| crystal | system | functional | remark | adsorption energy for molecular (undissociated) adsorption, negative if favourable [eV] |
|---|---|---|---|---|
| OH-terminated amorphous HfO2 (6.7 OH nm⁻²) | tetrakis(dimethylamido)hafnium adsorbed on a full inhibitor layer of phenylphosphonic acid (bound by PhPO3H2 + OH* → PC6H5O3* + H* + H2O; 3.3 per nm²), cell footprint 1.19 nm² | HSE06-D3(BJ)//r2SCAN+rVV10 | not checked against measurements; one patch of a glass that a learned potential made | -1.06 |